Calculated properties

1. gas-phase silylation MoCp2Cl2 + SiH4 → Mo(SiH3)CpCl2 + CpH: transition-state theory with Eckart tunneling on PW6B95-D3(BJ)//ωB97X-D3(BJ) (remark: not checked against measurements; needs a change of spin, so may be far slower; another path, which needs no crossing of spins, may set the rate) log10 of the rate constant in cm³ molecule⁻¹ s⁻¹ (100 °C, triplet path, high-pressure limit) -40.4, log10 of the rate constant in cm³ molecule⁻¹ s⁻¹ (200 °C, triplet path, high-pressure limit) -34.6, log10 of the rate constant in cm³ molecule⁻¹ s⁻¹ (300 °C, triplet path, high-pressure limit) -30.7, log10 of the rate constant in cm³ molecule⁻¹ s⁻¹ (400 °C, triplet path, high-pressure limit) -28.0
2. gas-phase formation of InH$_3$ and SiH$_3$F from InH$_2$F and SiH$_4$ via ligand exchange: transition-state theory with Eckart tunneling on CCSD(T)//ωB97X-D3(BJ) (remark: not checked against measurements; overstated, as the saddle lies below the reactants; its basis overbinds saddles with such heavy atoms, so the barrier is probably too low) log10 of the rate constant in cm³ molecule⁻¹ s⁻¹ (100 °C, high-pressure limit) -13.8, log10 of the rate constant in cm³ molecule⁻¹ s⁻¹ (200 °C, high-pressure limit) -13.6, log10 of the rate constant in cm³ molecule⁻¹ s⁻¹ (300 °C, high-pressure limit) -13.4, log10 of the rate constant in cm³ molecule⁻¹ s⁻¹ (400 °C, high-pressure limit) -13.2
3. gas-phase reaction Mo(N(CH3)2)4 + cyclo[OSiH2OSiH2] → Mo(OSiH2OSiH2N(CH3)2)(N(CH3)2)3, second reactant: a molecular model of a siloxane ring of two Si; surface modeled: silica: transition-state theory with Eckart tunneling on ωB97M-V//ωB97X-D3(BJ) (remark: not checked against measurements; part of the path wasn't followed, so the barrier may be higher; overstated, as the saddle lies below the reactants) log10 of the rate constant in cm³ molecule⁻¹ s⁻¹ (100 °C, high-pressure limit) -9.6, log10 of the rate constant in cm³ molecule⁻¹ s⁻¹ (200 °C, high-pressure limit) -9.6, log10 of the rate constant in cm³ molecule⁻¹ s⁻¹ (300 °C, high-pressure limit) -10.0, log10 of the rate constant in cm³ molecule⁻¹ s⁻¹ (400 °C, high-pressure limit) -10.7
4. gas-phase reaction Mo(MeCp)(CO)2(NO) + SiH(OSiH3)3 → MoH(CO)2(NO) + Si(OSiH3)3(cyclo[C(CH3)CHCHCHCH]), second reactant: a molecular model of a hydride; surface modeled: silica: transition-state theory with Eckart tunneling on ωB97M-V//ωB97X-D3(BJ) (remark: not checked against measurements) log10 of the rate constant in cm³ molecule⁻¹ s⁻¹ (100 °C, high-pressure limit) -49.3, log10 of the rate constant in cm³ molecule⁻¹ s⁻¹ (200 °C, high-pressure limit) -42.0, log10 of the rate constant in cm³ molecule⁻¹ s⁻¹ (300 °C, high-pressure limit) -37.7, log10 of the rate constant in cm³ molecule⁻¹ s⁻¹ (400 °C, high-pressure limit) -34.6